{"compound": "amorphous InGaZnO4", "system": "Zn atom (neighbours O at 1.99, 1.99 and 2.00 Å; H at 1.59 Å; nearest metal Zn at 2.69 Å; 1.59 Å from the defect) at an O vacancy holding two H (charge 0; as two H on metals; the missing O was bonded to 1 Ga and 3 Zn; nearest metals Zn at 1.7 Å, Zn at 1.9 Å, Zn at 2.5 Å, Ga at 3.1 Å and In at 3.4 Å)", "method": "HSE06 ΔSCF on r²SCAN geometries", "remark": "not checked against measurements; a learned potential made the glass", "zinc 2p core-level binding energy minus its mean value in the film without defects [eV]": 0.18}